Task: estimate the hybrid DFT (HSE06) result for tetragonal intermetallic V₂Ru (I4/mmm, No. 139) (remark: without LO-TO splitting).
Answer: top zone-centre optical mode 392 1/cm

Q: What does DFT (r2SCAN) give for orthorhombic barium palladium fluoride BaPdF₅ (Immm, No. 71) (+1% equibiaxial strain in (001), other strain components zero)?
A: The density of states within about 0.2 eV of the Fermi energy is 0.090 states/eV per atom, the ΔE vs. the undeformed cell is 1.240 meV per atom and the avg. in-plane stress (+ = tension) is 1.590 GPa.